Simulation summary

1. NaLiSeO4 (I-4), (100) surface, 7.9 Å film: TASK electron affinity (EA) 1.76 eV
2. MnPdO4, O-site N (N_O) (next to 2 Mn and 1 Pd) in a sheet, 1-in-24 replacement: DFT (r2SCAN) (remark: not the ground state; doubtful) electron affinity (EA) 6.84 eV
3. Mg2CdZnO4 (I-42m), (100) surface, 9.4 Å film: DFT-LDA electron affinity (EA) 6.19 eV
4. CdHg2S3 (I-4m2), (100) surface, 6.2 Å film: DFT (r2SCAN) electron affinity (EA) 4.48 eV
5. Rb2PuCl6 (P-3m1), (10-10) surface, 6.3 Å film: hybrid DFT (HSE06) electron affinity (EA) 4.21 eV
6. Mg2SeI2 (R-3m, #166), nanosheet, 3-layer stack: DFT-LDA electron affinity (EA) 3.84 eV
7. CsCdAs (P4/nmm, #129), (100) slab, 13.8 Å thick film: MS1 electron affinity (EA) 2.17 eV
8. CsTiSeS2 (P-1, #2), (110) slab, 3.4 Å thick film: hybrid DFT (HSE06) (remark: doubtful: the k-mesh, or the interpolation on it, may be too coarse) electron affinity (EA) 3.16 eV